Calculated properties

With PBE+D3(BJ), we obtain for Au2BrCl (I-4m2) a compression modulus of 19 GPa.
Calculations on Pd2AuAgCu2Sn2 (Pm, #6) with PET-OMAD-S (machine-learned potential) yield a compression modulus of 116 GPa.
Calculations on Sc4AlN5 (I4/mmm, #139) with PBEsol yield a compression modulus of 215 GPa.
Calculations on Al3P2As (Cm, #8) with SevenNet-0+D3(BJ) (machine-learned potential) yield a compression modulus of 89 GPa.
With PBEsol, we obtain for Cd3ZnTeS3 (R3m, #160) a compression modulus of 58 GPa.
Calculations on Sc6YGaN8 (P-1, #2) with SevenNet-0 (machine-learned potential) yield a compression modulus of 195 GPa.
With PET-MAD-S 1.6 (machine-learned potential), we obtain for Zr4Ti2NbMoSi8 (Cm) a compression modulus of 151 GPa.
With PBEsol, we obtain for zinc-blende ZnTe a compression modulus of 51 GPa. In experiments on it, the bulk modulus is 50.9 GPa.
With PET-OMat-S (machine-learned potential), we obtain for CaY2TeSe3 (Pm, #6) a compression modulus of 38 GPa.
With PET-MAD-S 1.6 (machine-learned potential), we obtain for MgHgZnTe3 (P3m1) a compression modulus of 40 GPa.
With PBE, we obtain for AlGaSb2 (Pmn2_1, #31) a compression modulus of 48 GPa.
With PBEsol, we obtain for HfMoN2 (P-6m2, #187) a compression modulus of 313 GPa.